DFT results

## substitutional Mn at a site 2.5 Å below the Cu(110) surface
rev-vdW-DF2 results
Δz of Mn from the topmost clean-surface atoms (positive outward): -2.43 angstrom
deviation of the manganese atom from the regular lattice position: 0.04 angstrom
Mn–Cu NN distance: 2.47 angstrom
partial charge on Mn from Bader analysis: 0.55 e
change in the slab's magnetic moment: 4.0 μB
largest atomic displacement in the host lattice: 0.04 angstrom